BaAuAl (space group P2₁3); r²SCAN; ε″ (interband, 3 eV): 8.2; ε″ (interband, 5 eV): 3.9
Ba₂Pt₂Zn (space group Immm); r²SCAN; density of states at the Fermi level with spin-orbit coupling: 0.54 per eV per atom